[DFT-PBEsol] Ca3Hf2SnN6 (space group C2/m): static k value = 40
[MACE-MPA-0 (machine-learned potential)] Hf3MoRu2 (space group P4/mmm): single-crystal elastic constant C44 = 63.51 GPa, Poisson's ratio (Voigt–Reuss–Hill average) = 0.313, polycrystalline longitudinal sound velocity = 4.749 km/s, polycrystalline transverse sound velocity = 2.478 km/s, elastic Debye temperature θ_D = 317.5 K
[MACE-MPA-0 (machine-learned potential)] zinc monosulfide (space group #156), I_S (site 6 of 8), on 1 of 24 sublattice sites: ΔE_sub = 1.1 eV
[r2SCAN+rVV10] 1T-cobalt diselenide, 2D form, 3 ML: energy of cleavage = 0.7 J/m^2
[MS-B86bl] intermetallic In2Sn(001) surface (space group #12), 13.0 Å slab (remark: doubtful: it includes the strain energy of another functional's geometry): surface formation energy = 0.3 J/m^2
[r2SCAN+D3(BJ)] Al2NP (space group #160), neutral Vac_Al (4-fold site), simulation box of 52 atoms (remark: doubtful: the result may have an error that comes from the set-up or the analysis): average outward breathing displacement of the defect's nearest neighbours = 0.238 Å
[OFR2] intermetallic Co2Ni2IrAl5 (space group #12) (remark: doubtful: it includes the strain energy of another functional's geometry): mixing energy relative to Co2Ni3Al5 and Co2Ir3Al5 in the C2/m structure = 4.445 meV atom⁻¹
[PET-MAD-S 1.6 (machine-learned potential)] Y2Ir4NiGa3 (space group C222), Al substituting for Ga (4-fold site), 1 in 9: ΔE_sub = -0.5 eV
[DFT-PBEsol] intermetallic ZrMo2Ga4 (space group #139): incompressibility = 165 GPa
[HSE03] CaClFeO2(100) surface (space group #12), 14.1 Å slab (remark: not the ground state): largest single-site spin moment (m_max) = 4.049 Bohr magnetons
[r2SCAN+SOC] magnesium lanthanum germanide MgLa2Ge2 (space group #127), neutral Ge_Mg, 30-atom supercell, elemental reference states (remark: doubtful: it includes the strain energy of another functional's geometry): E_form = 0.5 eV
[DFT-PBEsol] intermetallic MnAu3 (space group #139): cell parameter a = 4.012 Å, lattice parameter c = 8.103 Å, ρ_calc = 16.45 g/cm³, ⟨d_NN⟩ = 2.837 Å, minimum distance between any two atoms = 2.837 Å